| Crystal | Symmetry | System | Functional | Result |
|---|---|---|---|---|
| IrO$_{2}$ | - | two-dimensional (2D) nanosheet, isotropic in-plane strain of +2% | vdW-DF | density of states within about 0.2 eV of the Fermi level 0.963 states/eV per atom; mean in-plane stress, positive in tension 3.529 N/m |
| SrCoOS | Pmmm | - | revPBE | density of states within about 0.2 eV of the Fermi level 0.738 states/eV per atom; mean Fermi velocity 2.939 10⁵ m/s |